{"compound": "β-quartz SiO2", "method": "MACE-MPA-0 (machine-learned potential)", "ΔE relative to P1 [meV per atom]": -27.11}